According to DFT-r2SCAN, tetragonal Mn<sub>2</sub>IrSi in I-4m2 has a states at Fermi level with spin-orbit coupling of 0.48 per eV per atom and a cohesive energy with spin-orbit coupling of 4.84 eV/atom.

According to r2SCAN+U, trigonal RbV(SO<sub>4</sub>)<sub>2</sub> in P-3 has an electron mass (in the ab plane) of 5.5 m_e.

According to DFT-r2SCAN, Cs2NaCaF6 in Fm-3m has a permittivity at 633 nm (ε1) of 1.7 and a permittivity at 633 nm (ε2) of 0.01.

At the DFT-r2SCAN level, orthorhombic Ca<sub>3</sub>Mg<sub>4</sub>Ag<sub>4</sub> in Immm shows an absorption of a small sphere in water (400 to 700 nm) of 25 μm²/μm³ and an absorption of a small sphere in water (700 to 1350 nm) of 2.3 μm²/μm³.

According to DFT-r2SCAN, TiCoNiIn in F-43m has a mean Bader basin volume (Ti) of 10.2 Å³, a mean Bader basin volume (Co) of 14.6 Å³, a mean Bader basin volume (Ni) of 15.0 Å³ and a mean Bader basin volume (In) of 16.7 Å³.

At the r2SCAN+rVV10 level, tetragonal FrLiCdPo<sub>2</sub> in I-4m2 shows a field gradient Vzz (Cd) of 1.19 ×10²¹ V/m², a field gradient's asymmetry (Cd) of 0.00, a field gradient Vzz (Po) of -50.0 ×10²¹ V/m² and a field gradient's asymmetry (Po) of 0.64.

According to DFT-r2SCAN, La4Ce3AcN8 in R-3m has a net moment of 0.00 μB per atom.

According to r2SCAN+rVV10, Sr3Rh2Sb3 in Cmcm has a field gradient Vzz (Rh) of 4.80 ×10²¹ V/m² and a field gradient's asymmetry (Rh) of 0.07.

According to DFT-r2SCAN, triclinic YO<sub>2</sub> in P-1 has an energy above hull of 72 meV/atom, a cohesive energy of 6.43 eV/atom and a density of 4.95 g/cm³.

According to DFT-r2SCAN, tetragonal BaSr<sub>2</sub>Al in P4/mmm has a resistivity times mean free path along worst axis of 731 ×10⁻¹⁶ Ω m².

According to DFT-r2SCAN, monoclinic KAlP<sub>2</sub>O<sub>7</sub> in P2<sub>1</sub>/c has an elastic constant (C44) of 37.0 GPa, an elastic constant (C55) of 49.8 GPa, an elastic constant (C66) of 67.9 GPa, an elastic constant (C15) of -0.8 GPa, an elastic constant (C25) of 7.3 GPa and an elastic constant (C35) of -3.6 GPa.

According to DFT-r2SCAN, orthorhombic AgBiZrS<sub>4</sub> in Imma has a mean Bader charge (Ag) of 0.51 e, a mean Bader charge (Bi) of 1.41 e, a mean Bader charge (Zr) of 2.19 e and a mean Bader charge (S) of -1.03 e.

According to DFT-r2SCAN, hexagonal Mg<sub>3</sub>Ag<sub>3</sub>Zn<sub>2</sub>Ga in P-62m has an interband ε2 (3 eV) of 9.7 and an interband ε2 (5 eV) of 2.6.

According to r2SCAN+rVV10, K3AuTe in Cmcm has an electrons per atom (filled shells, Te 5p) of 5.3 and a band centre from the valence band top (filled shells, Te 5p) of -0.45 eV.

At the DFT-HSE06 level, monoclinic Li<sub>2</sub>Pt(OH)<sub>6</sub> (lithium hexahydroxyplatinate) in P2<sub>1</sub>/c shows a calculated least direct gap of 4.59 eV, a calculated band gap with spin-orbit coupling of 4.54 eV and a calculated least direct gap with spin-orbit coupling of 4.54 eV.

At the r2SCAN+U level, monoclinic K<sub>2</sub>AgPuCl<sub>6</sub> in P2<sub>1</sub>/c shows an energy above hull of 30 meV/atom and a density of 3.71 g/cm³.

According to r2SCAN+rVV10, C9H7ClF3NO4S in P-1 has a bulk over shear modulus of 2.41, a longitudinal sound speed of 3.20 km/s, a transverse sound speed of 1.65 km/s, a mean sound speed of 1.85 km/s, a Debye temperature of 249 K and a minimum lattice thermal conductivity of 0.74 W/(m K).

At the DFT-r2SCAN level, Sc3Au2Zn9 in Immm shows a plasma frequency of 4.44 eV, a rms Fermi velocity of 5.15 ×10⁵ m/s, a resistivity times mean free path of 13.9 ×10⁻¹⁶ Ω m², a lowest plasma frequency of 3.78 eV, a highest plasma frequency of 4.81 eV and a resistivity times mean free path along best axis of 11.9 ×10⁻¹⁶ Ω m².

At the DFT-r2SCAN level, tetragonal V<sub>2</sub>Pt<sub>9</sub>Zn in P4/mmm shows a mean Bader basin volume (V) of 9.0 Å³, a mean Bader basin volume (Pt) of 16.5 Å³ and a mean Bader basin volume (Zn) of 10.0 Å³.

At the r2SCAN + spin-orbit coupling level, monoclinic C<sub>7</sub>H<sub>6</sub>N<sub>2</sub>O<sub>3</sub> in P2<sub>1</sub>/c shows a valence spin splitting of 0.00 meV, a valence spin splitting coefficient α of 0.00 eV Å, a conduction spin splitting of 0.00 meV and a conduction spin splitting coefficient α of 0.00 eV Å.

At the r2SCAN+rVV10 level, monoclinic Y<sub>4</sub>GeTe<sub>2</sub>Se in P2/m shows a permittivity at 633 nm (ε1) of 5.0 and a permittivity at 633 nm (ε2) of 7.4.

At the DFT-r2SCAN level, rhombohedral MgGe<sub>2</sub> in R-3m shows an energy of formation of -0.05 eV per atom.

According to r2SCAN shifted to the HSE06 gap, orthorhombic In<sub>2</sub>NpSbO<sub>8</sub> in Cmmm has a refractive index at 589 nm (along a) of 2.09, a refractive index at 589 nm (along b) of 1.91 and a refractive index at 589 nm (along c) of 2.13.

According to DFT-r2SCAN, tetragonal CoNi<sub>12</sub>Sb<sub>3</sub> in P4/mmm has a net moment of 0.24 μB per atom.